{"formula": "hexagonal La2O3", "case": "nearest-neighbor Si_La–Zr_La pair, charge +1, spin 1/2, about Cs symmetry, nucleus: La with 7 O at 2.37 to 2.65 Å, 3.6 Å from the atom with the most spin, mean of 2 alike", "xc": "r2SCAN on HSE06 geometries", "remark": "hardly checked against measurements for such a metal; this charge is never the stable one; the isotropic part lacks core polarization", "¹³⁹La isotropic hyperfine coupling constant [MHz]": 1.55, "anisotropic HF constant b of ¹³⁹La (defined by A∥ = a + 2b) [MHz]": 4.32}